Ca$_2$Ni (Cmcm, no. 63) | r²SCAN | density of states within about 0.2 eV of the Fermi energy 0.697 states/eV per atom
Ru$_4$NiAl$_5$ (P4/mmm, no. 123), (101) face, 11.7 Å thick layer | LDA | density of states within about 0.2 eV of the Fermi energy 0.728 states/eV per atom
Y3PdAl3Si2, (10-10) film, about 12 Å thick (on the ordered crystal's own axes), with Gd for the outermost Y | HISS | density of states within about 0.2 eV of the Fermi energy 0.195 states/eV per atom | spin polarisation of the electronic states near the Fermi level -8.24 % | maximum spin magnetic moment on a single atom 7.130 μ_B
Sc$_4$ZrRu$_5$ (P4/mmm, no. 123), (110) face, 4.5 Å thick layer | r2SCAN+SOC | density of states within about 0.2 eV of the Fermi energy 0.936 states/eV per atom
ordered Sr$_{0.5}$Ca$_{2.5}$Zn$_2$ (P4/mmm, no. 123), (101) face, 10.8 Å thick layer | HSE06 (remark: doubtful) | density of states within about 0.2 eV of the Fermi energy 0.694 states/eV per atom
ScGeO (P4/nmm), (100) surface, 3.7 Å film | vdW-DF-C09 (remark: doubtful) | density of states within about 0.2 eV of the Fermi energy 0.490 states/eV per atom
Ir$_2$Rh$_3$ (P2$_1$/m, no. 11), (010) face, 7.6 Å thick layer | HSE06 | density of states within about 0.2 eV of the Fermi energy 1.233 states/eV per atom
VPt$_2$Pd$_6$ (Fmmm, no. 69), (100) face, 5.8 Å thick layer | r²SCAN | density of states within about 0.2 eV of the Fermi energy 0.962 states/eV per atom
Mo$_3$Cr (P4/mmm, no. 123), (110) face, 4.3 Å thick layer | HSE06 (remark: doubtful) | density of states within about 0.2 eV of the Fermi energy 0.880 states/eV per atom
VGaO$_2$ (R$\bar{3}$m, no. 166), (11$\bar{2}$0) face, 4.1 Å thick layer | r²SCAN | density of states within about 0.2 eV of the Fermi energy 0.426 states/eV per atom
RuFeSi (Cmcm), (100) surface, 7.6 Å film | HSE06 | density of states within about 0.2 eV of the Fermi energy 0.260 states/eV per atom | spin polarisation of the electronic states near the Fermi level 22.87 % | maximum spin magnetic moment on a single atom 3.258 μ_B
TiRh4Al5 (P4/mmm) | OFR2 | density of states within about 0.2 eV of the Fermi energy 0.338 states/eV per atom
Zr$_3$Pt$_3$ZnAl$_2$, (010)-oriented slab, ~12 Å slab cut parallel to {10-10} of the hexagonal parent structure, with Pd occupying the outermost Pt sites | r²SCAN | density of states within about 0.2 eV of the Fermi energy 0.681 states/eV per atom
GaSb, (100)-oriented slab, ca. 14 Å thick | LDA | density of states within about 0.2 eV of the Fermi energy 0.442 states/eV per atom
Fe4Ni5 (Immm) | GGA-PBEsol | density of states within about 0.2 eV of the Fermi energy 0.899 states/eV per atom | spin polarisation of the electronic states near the Fermi level -63.15 % | maximum spin magnetic moment on a single atom 2.615 μ_B
NiAgZn$_4$ (C2/m, no. 12), (100) face, 12.9 Å thick layer | GGA-PBEsol | density of states within about 0.2 eV of the Fermi energy 0.312 states/eV per atom
ordered Hf$_{0.8}$Ti$_{0.2}$N (I4/m, no. 87), (001) face, 8.9 Å thick layer | vdW-DF3-opt2 | density of states within about 0.2 eV of the Fermi energy 0.446 states/eV per atom
NiFe2Se4 (C2/m), (001) surface, 5.2 Å film | LDA | density of states within about 0.2 eV of the Fermi energy 0.725 states/eV per atom | spin polarisation of the electronic states near the Fermi level -0.64 % | maximum spin magnetic moment on a single atom 0.414 μ_B
PdBaSiGe2(100) slab (I4mm), 6.8 Å film | HSE06 (remark: doubtful) | density of states within about 0.2 eV of the Fermi energy 0.372 states/eV per atom
FeAuZn (P4/nmm, no. 129), (100) face, 11.8 Å thick layer | HSE06 | density of states within about 0.2 eV of the Fermi energy 0.283 states/eV per atom | spin polarisation of the electronic states near the Fermi level -32.17 % | maximum spin magnetic moment on a single atom 3.224 μ_B
epsilon-FeSi-type NiSi, (001) face, 8.9 Å thick layer | r2SCAN+rVV10 | density of states within about 0.2 eV of the Fermi energy 0.280 states/eV per atom
Ti$_3$RhPt$_2$ (P4/mmm, no. 123) | WC | density of states within about 0.2 eV of the Fermi energy 1.135 states/eV per atom
YScNi$_2$Zn (Imm2, no. 44), (010) face, 10.4 Å thick layer | GGA-PBEsol | density of states within about 0.2 eV of the Fermi energy 0.886 states/eV per atom
Zr3AlN, (110) film, about 10 Å thick, with In for the outermost Al | GGA-PBEsol | density of states within about 0.2 eV of the Fermi energy 0.867 states/eV per atom